r2SCAN+rVV10 predicts that KLi3TiS4 (space group P-43m) has a calculated energy gap of 3.1 eV.

HSE06 predicts that Hg2SO4 (space group P2/c, monoclinic) has a calculated energy gap of 3.1 eV.

DD-r2SCANH with spin-orbit coupling predicts that LiBeAs (space group P4/nmm, tetragonal) has a calculated energy gap of 1.8 eV.

PBEsol predicts that CoIrIn2 (space group Fm-3m, cubic) has a calculated energy gap of 0.0 eV.

PBEsol predicts that SrCaZr2O6 (space group R3, rhombohedral) has a calculated energy gap of 4.1 eV.

r2SCAN+rVV10 predicts that NaBP2O7 (space group Aem2) has a calculated energy gap of 6.5 eV.

HSE06 predicts that Na2(H2O2)2(O2) (space group C2/m, monoclinic) has a calculated energy gap of 4.5 eV.

HSE06 gives Cs3VO(CO3)(O2)2 (space group Cm, monoclinic) a calculated energy gap of 4.1 eV.